DFT results

[r2SCAN+rVV10] MoNbS6Ti [No. 156], under biaxial strain of -1% in the (0001) plane (remark: doubtful: the average over energy may be far from the value at the Fermi level itself, and can even change the other way): mean density of states in a window of roughly ±0.2 eV centred on EF = 0.435 states/eV per atom
[LDA] Ag3Ca4Rh [No. 166]: mean density of states in a window of roughly ±0.2 eV centred on EF = 0.475 states/eV per atom
[PBEsol] FeOSn2Ti5 [No. 8]: mean density of states in a window of roughly ±0.2 eV centred on EF = 0.904 states/eV per atom, spin polarization near EF = -4.52 %, maximum spin magnetic moment on a single atom = 2.191 μB
[r2SCAN+D3(BJ)] BaLi4P2 [No. 65]: mean density of states in a window of roughly ±0.2 eV centred on EF = 0.072 states/eV per atom
[r2SCAN+D3(BJ)] Au2Ga2S3Se [No. 160], same cell size and shape as In2Ga2S3Se: mean density of states in a window of roughly ±0.2 eV centred on EF = 0.252 states/eV per atom
[PBEsol] AgMg6Pt2 [No. 164]: mean density of states in a window of roughly ±0.2 eV centred on EF = 0.355 states/eV per atom
[revTPSS] RuSi4Zr4 [No. 12]: mean density of states in a window of roughly ±0.2 eV centred on EF = 0.475 states/eV per atom
[HISS+SOC] AuPt2Te6 [No. 162]: mean density of states in a window of roughly ±0.2 eV centred on EF = 0.352 states/eV per atom
[rSCAN] AuBa2CoN [No. 123]: mean density of states in a window of roughly ±0.2 eV centred on EF = 0.449 states/eV per atom
[r2SCAN] BiN2U2 [No. 139], under biaxial strain of +1.6% in the (001) plane: mean density of states in a window of roughly ±0.2 eV centred on EF = 1.039 states/eV per atom, spin polarization near EF = 85.54 %, maximum spin magnetic moment on a single atom = 1.402 μB, E_strained − E_unstrained = 6.687 meV atom⁻¹, average in-plane normal stress (+ tensile, − compressive) = 3.420 GPa
[vdW-DF-cx] Fe2MnPd [No. 225], P = 10 GPa: mean density of states in a window of roughly ±0.2 eV centred on EF = 1.757 states/eV per atom, ⟨vF⟩ = 1.664 10⁵ m/s, spin polarization near EF = -12.74 %, maximum spin magnetic moment on a single atom = 2.481 μB
[r2SCAN+rVV10] TiMnTe4 [C2/m], -0.8% biaxial strain in the (100) plane: mean density of states in a window of roughly ±0.2 eV centred on EF = 0.406 states/eV per atom, spin polarization near EF = 57.05 %, maximum spin magnetic moment on a single atom = 3.679 μB, E_strained − E_unstrained = 0.700 meV atom⁻¹, average in-plane normal stress (+ tensile, − compressive) = -0.478 GPa
[rVV10] FeIr6Cu [P4/mmm], -2.4% uniaxial strain along [110]: mean density of states in a window of roughly ±0.2 eV centred on EF = 1.410 states/eV per atom, spin polarization near EF = 16.92 %, maximum spin magnetic moment on a single atom = 2.389 μB, E_strained − E_unstrained = 9.869 meV atom⁻¹, applied uniaxial stress (σ > 0 for tension) = -9.450 GPa
[r2SCAN+SOC] As2Si2TaV [No. 99], under biaxial strain of +1.2% in the (110) plane: mean density of states in a window of roughly ±0.2 eV centred on EF = 0.228 states/eV per atom
[mBEEF] BaLaCoRuO6 [I-4]: mean density of states in a window of roughly ±0.2 eV centred on EF = 0.237 states/eV per atom, spin polarization near EF = -99.51 %, maximum spin magnetic moment on a single atom = 2.721 μB
[PBEsol] As2Cu2Sn [No. 122]: mean density of states in a window of roughly ±0.2 eV centred on EF = 0.090 states/eV per atom
[LDA] YZn4In [Cmmm]: mean density of states in a window of roughly ±0.2 eV centred on EF = 0.312 states/eV per atom
[mBEEF] Co3Pt2Si5 [No. 123]: mean density of states in a window of roughly ±0.2 eV centred on EF = 0.560 states/eV per atom
[vdW-DF3-opt1] ZrTe2 [P63/mmc] (remark: doubtful: the average over energy may be far from the value at the Fermi level itself, and can even change the other way): mean density of states in a window of roughly ±0.2 eV centred on EF = 0.403 states/eV per atom
[r2SCAN-L] NaO3Ru [No. 166]: mean density of states in a window of roughly ±0.2 eV centred on EF = 0.523 states/eV per atom
[OFR2] Ga3Ti2Zn [No. 65], -1.5% axial strain in the [100] direction: mean density of states in a window of roughly ±0.2 eV centred on EF = 0.425 states/eV per atom
[optB88-vdW] NiAs-type NbS [P63/mmc], -2.25% uniaxial strain along [11-20]: mean density of states in a window of roughly ±0.2 eV centred on EF = 0.694 states/eV per atom, ⟨vF⟩ = 5.037 10⁵ m/s, E_strained − E_unstrained = 3.984 meV atom⁻¹, applied uniaxial stress (σ > 0 for tension) = -3.878 GPa
[PBEsol] CrF6Pb [No. 139], same cell size and shape as PbMoF6: mean density of states in a window of roughly ±0.2 eV centred on EF = 1.012 states/eV per atom, spin polarization near EF = 100 %, G_VRH = 15.34 GPa, E_VRH = 40.49 GPa, maximum spin magnetic moment on a single atom = 1.702 μB, Hill-averaged Poisson ratio = 0.320
[LAK] Ge2SnTe4 [No. 12]: mean density of states in a window of roughly ±0.2 eV centred on EF = 0.362 states/eV per atom
[HSE06] GePu [No. 62], under biaxial strain of +1% in the (100) plane: mean density of states in a window of roughly ±0.2 eV centred on EF = 0.304 states/eV per atom, spin polarization near EF = 9.89 %, maximum spin magnetic moment on a single atom = 5.016 μB
[PBEsol] hexagonal Si2Ta, under biaxial strain of +1.5% in the (0001) plane: mean density of states in a window of roughly ±0.2 eV centred on EF = 0.351 states/eV per atom, E_strained − E_unstrained = 8.391 meV atom⁻¹, average in-plane normal stress (+ tensile, − compressive) = 6.137 GPa
[PBEsol+SOC] USiS [P4/nmm]: mean density of states in a window of roughly ±0.2 eV centred on EF = 1.670 states/eV per atom, maximum spin magnetic moment on a single atom = 1.168 μB, largest single-atom μ_orb (magnitude) = 1.489 μB
[r2SCAN-L] Ag4CaMg2Sr [No. 25], (010)-plane biaxial strain: +2.4%, cell clamped out of plane: mean density of states in a window of roughly ±0.2 eV centred on EF = 0.475 states/eV per atom
[PBEsol+SOC] MnPd6Zr [No. 123], same cell size and shape as TaMnPd6: mean density of states in a window of roughly ±0.2 eV centred on EF = 0.568 states/eV per atom, maximum spin magnetic moment on a single atom = 3.809 μB, largest single-atom μ_orb (magnitude) = 0.009 μB
[r2SCAN] AsAuC2Zr4 [No. 187], same cell size and shape as Ti4AuC2As: mean density of states in a window of roughly ±0.2 eV centred on EF = 0.443 states/eV per atom
[SCAN+rVV10] 1T-VS2 [P-3m1], -1% biaxial strain in the (10-10) plane: mean density of states in a window of roughly ±0.2 eV centred on EF = 0.707 states/eV per atom, ⟨vF⟩ = 3.238 10⁵ m/s
[vdW-DF-cx] ordered HgSe0.25S0.75 [No. 65]: mean density of states in a window of roughly ±0.2 eV centred on EF = 0.442 states/eV per atom